crystal & case & method & remark & result \\
\hline
surface reaction CH$_3$NCH_ads → CH$_3$N_ads + CH_ads at the Co/Si-terminated (110) surface of CoSi$_2$ & - & RPBE//rev-vdW-DF2 & - & intrinsic activation energy of the surface step, from the adsorbed reactant 1.14 eV \\
the reaction CH3CHCH2* → CH3CHCH* + H* on Al/Cu-terminated θ-CuAl2(101) & - & RPBE//rev-vdW-DF2 & the reactant is unbound in this method, so this means little & intrinsic activation energy of the surface step, from the adsorbed reactant 1.04 eV \\
reaction Ni(acac)2* → Ni(CH3C(O)CC(CH3)O)(acac)* + H* on Al/Ni-terminated NiAl(110) precovered with 11.0 H per nm² & 1.64 nm² cell, acac: acetylacetonate & r2SCAN+rVV10//rev-vdW-DF2 & the same calculation in rev-vdW-DF2 missed its lab check on clean surfaces' barriers & intrinsic activation energy of the surface step, from the adsorbed reactant 2.62 eV; transition-state energy referenced to the vapor-phase reactant 0.48 eV; TS energy shift, covered minus clean surface, gas-referenced 0.63 eV \\
TaF$_5$* dissociation into TaF$_4$* and F* on Si-terminated TaSi$_2$(10$\bar{1}$2) with 7.9 preadsorbed Cl atoms per nm² & slab cell with a surface area of 1.53 nm² & r2SCAN+rVV10//rev-vdW-DF2 & the same calculation in rev-vdW-DF2 missed its lab check on clean surfaces' barriers; the surface itself rearranges; the layer rearranges into a lower form than its reference; counts from the reactant's rearranged layer; the top may be too high, as its layer is in a higher form than the reactant's; may include a further rebuilding of the surface & intrinsic activation energy of the surface step, from the adsorbed reactant 1.80 eV \\
the reaction AlClI3* → AlI3* + Cl* on Al/Cu-terminated η2-CuAl(001) (axes b < c < a) & - & rev-vdW-DF2 & this method missed its lab check & intrinsic activation energy of the surface step, from the adsorbed reactant 0.02 eV \\
surface reaction SiCl$_4$* → SiCl$_3$* + Cl* on silicon-terminated Mo$_3$Si(110) precovered with 3.7 PF$_3$/nm² & slab cell with a surface area of 1.35 nm² & rev-vdW-DF2 & this method missed its lab check on clean surfaces' barriers; a lower path may have been missed; DFT didn't follow the whole path & intrinsic activation energy of the surface step, from the adsorbed reactant 0.83 eV; transition-state energy referenced to the vapor-phase reactant 0.32 eV \\
the reaction (CH3)2NNH2* → CH3N(CH2)NH2* + H* on Ru(0001) precovered with 5.9 Cl per nm² & 1.02 nm² cell & rev-vdW-DF2 & this method missed its lab check on clean surfaces' barriers & intrinsic activation energy of the surface step, from the adsorbed reactant 0.47 eV; TS energy shift, covered minus clean surface, gas-referenced 0.31 eV \\
surface reaction HF(a) → F(a) + H(a) on Si-terminated HfSi(210), indexed with b < c < a & - & rev-vdW-DF2 & this method missed its lab check & intrinsic activation energy of the surface step, from the adsorbed reactant 0.03 eV; transition-state energy referenced to the vapor-phase reactant -0.61 eV \\
reaction Rh(EtCp)(chd)* → Rh(chd)* + (EtCp)* on Rh(211) precovered with 7.9 O per nm² & 1.78 nm² cell, chd: 1,3-cyclohexadiene & optB88-vdW//rev-vdW-DF2 & the same calculation in rev-vdW-DF2 missed its lab check on clean surfaces' barriers; the layer rearranges into a higher form than its reference, and a lower one may exist; an adsorbate's ring lies on the surface, and has nearly left its metal; a lower path may have been missed & intrinsic activation energy of the surface step, from the adsorbed reactant 0.63 eV \\
the reaction (CH3)2NNH2* → N(CH3)2* + NH2* on Mo(110) precovered with 10.7 CO per nm² & 1.12 nm² cell & r2SCAN+rVV10//rev-vdW-DF2 & the same calculation in rev-vdW-DF2 missed its lab check on clean surfaces' barriers & intrinsic activation energy of the surface step, from the adsorbed reactant 1.03 eV; TS energy shift, covered minus clean surface, gas-referenced 1.00 eV \\
reaction AlH3(N(CH3)3)* → AlH2(N(CH3)3)* + H* on Al-terminated RuAl(100) precovered with 1.9 chd per nm² & 1.61 nm² cell, chd: 1,3-cyclohexadiene & rev-vdW-DF2 & this method missed its lab check on clean surfaces' barriers & intrinsic activation energy of the surface step, from the adsorbed reactant 0.75 eV; transition-state energy referenced to the vapor-phase reactant -1.54 eV \\
reaction cyclo[C(CH3)(NCH3)N(CH3)Si]* → SiC(CH3)(NCH3)2* on Ni/Si-terminated NiSi(010) (axes b < a < c) & - & r2SCAN+rVV10//rev-vdW-DF2 & the same calculation in rev-vdW-DF2 missed its lab check; a bond is so stretched that an adsorbate may be little more than its pieces; the barrier may be far too high, as the path may not begin at the reactant's lowest pose & intrinsic activation energy of the surface step, from the adsorbed reactant 0.63 eV \\
cyclo[C(CO)CHCHCHCH]* + * → cyclo[C(CO)CCHCHCH]* + H* over Pt(111) & - & optB88-vdW//rev-vdW-DF2 & the same calculation in rev-vdW-DF2 missed its lab check & intrinsic activation energy of the surface step, from the adsorbed reactant 1.34 eV; transition-state energy referenced to the vapor-phase reactant -1.67 eV \\
surface reaction MoO$_2$(ad) → MoO(ad) + O(ad) on the Si termination of tetragonal MoSi$_2$(112) in the presence of preadsorbed Si (16.9 atoms per nm²) & slab cell with a surface area of 1.24 nm² & r2SCAN+rVV10//rev-vdW-DF2 & the same calculation in rev-vdW-DF2 missed its lab check on clean surfaces' barriers; the surface itself rearranges; the layer rearranges into a lower form than its reference; the layer has a lower arrangement that the search missed; the barrier may be far too high, as the path may not begin at the reactant's lowest pose; the saddle has no imaginary mode on a rigid slab; counts from the reactant's rearranged layer & intrinsic activation energy of the surface step, from the adsorbed reactant 0.42 eV; reverse activation energy relative to the separately adsorbed products 0.55 eV \\
the reaction AlCl2I* → AlClI* + Cl* on Al-terminated Ni2Al3(10-11) & - & RPBE//rev-vdW-DF2 & - & intrinsic activation energy of the surface step, from the adsorbed reactant 0.36 eV; transition-state energy referenced to the vapor-phase reactant -1.53 eV \\
dissociation of adsorbed HfHCl$_2$ into adsorbed HfCl$_2$ and H on the Hf/N-terminated HfN(100) surface & - & RPBE//rev-vdW-DF2 & - & intrinsic activation energy of the surface step, from the adsorbed reactant 0.75 eV \\
the reaction IrCp(CO)2* → Ir(cyclo[CCHCHCHCH])(CO)2* + H* on Ir(111) precovered with 7.4 O per nm² & 1.61 nm² cell & r2SCAN+rVV10//rev-vdW-DF2 & the same calculation in rev-vdW-DF2 missed its lab check on clean surfaces' barriers; the barrier may be far too high, as the path may not begin at the reactant's lowest pose & intrinsic activation energy of the surface step, from the adsorbed reactant 1.55 eV; transition-state energy referenced to the vapor-phase reactant -1.33 eV \\
bond cleavage in Mo(NH)I$_3$* yielding MoNI$_3$* and H* on the Mo/N-terminated (001) facet of β-phase Mo$_2$N & - & RPBE//rev-vdW-DF2 & the program warned about an electronic state; further bonds break past the saddle & intrinsic activation energy of the surface step, from the adsorbed reactant 1.02 eV \\
the reaction CH4* → CH3* + H* on Al/Rh-terminated RhAl(110) precovered with 7.9 CH3 per nm² & 1.01 nm² cell & optB88-vdW//rev-vdW-DF2 & the same calculation in rev-vdW-DF2 missed its lab check on clean surfaces' barriers & intrinsic activation energy of the surface step, from the adsorbed reactant 2.02 eV; reverse activation energy relative to the separately adsorbed products 0.35 eV; transition-state energy referenced to the vapor-phase reactant 1.86 eV; TS energy shift, covered minus clean surface, gas-referenced 1.09 eV \\
the reaction Ti(CH3)* → Ti* + CH3* on Si/Ti-terminated C54-TiSi2(131) (axes a < b < c) & - & optB88-vdW//rev-vdW-DF2 & the same calculation in rev-vdW-DF2 missed its lab check & intrinsic activation energy of the surface step, from the adsorbed reactant 0.85 eV \\
reaction Pt(CH2CHCH2)2* → Pt(CH2CHCH2)* + CH2CHCH2* on Si-terminated PtSi(011) (axes b < a < c) precovered with 2.5 H per nm² & slab cell with a surface area of 1.58 nm² & r2SCAN+rVV10//rev-vdW-DF2 & the same calculation in rev-vdW-DF2 missed its lab check on clean surfaces' barriers; the saddle is mainly another motion than the bond's breaking & intrinsic activation energy of the surface step, from the adsorbed reactant 0.48 eV; transition-state energy referenced to the vapor-phase reactant -3.85 eV; TS energy shift, covered minus clean surface, gas-referenced 0.03 eV \\
the reaction SiI3OCH3* → SiI2OCH3* + I* on Si-terminated NbSi2(10-12) precovered with 11.7 O per nm² & 1.53 nm² cell & rev-vdW-DF2 & this method missed its lab check on clean surfaces' barriers; the surface itself rearranges; the layer has a lower arrangement that the search missed; the layer rearranges into a higher form than its reference, and a lower one may exist; may include a further rebuilding of the surface & intrinsic activation energy of the surface step, from the adsorbed reactant 0.69 eV \\
dissociation of adsorbed SiF$_3$ into adsorbed SiF$_2$ and F on the Si/Ti-terminated Ti$_5$Si$_3$(0001) surface & - & rev-vdW-DF2 & this method missed its lab check; the program warned about an electronic state & intrinsic activation energy of the surface step, from the adsorbed reactant 1.00 eV \\
elementary step SiBr$_3$CH$_3$* → SiBr$_3$* + CH$_3$* over silicon-terminated ZrSi$_2$(021) indexed with c < a < b & - & optB88-vdW//rev-vdW-DF2 & the same calculation in rev-vdW-DF2 missed its lab check; only an estimate, as no saddle converged; further bonds break past the saddle & intrinsic activation energy of the surface step, from the adsorbed reactant 1.16 eV; transition-state energy referenced to the vapor-phase reactant 0.54 eV \\